Simulation summary

Crystal  Symmetry  Method  N(E) within ~0.2 eV of EF [states/eV per atom]  Spin polarization near EF [%]  Highest spin moment of any atom [μB]
MnPt5  Cmmm, no. 65  r2SCAN+rVV10  0.798  20.32  4.138